Calculated properties

Formula & Method & Length of the newly formed Cu–N bond in the first product [Å] & Cu–N Mayer bond order in the first product (new bond) & Hirshfeld stockholder charge on the first product's copper atom [e] & H-I distance (new bond, second product) [Å] & Second-product Mayer bond order for the newly created H–I bond \\
\hline
protolysis CuI + HN(CH$_{3}$)$_{2}$ → Cu(N(CH$_{3}$)$_{2}$) + HI (gas phase) & ωB97X-D3(BJ) & 1.83 & 0.94 & 0.36 & 1.61 & 0.99 \\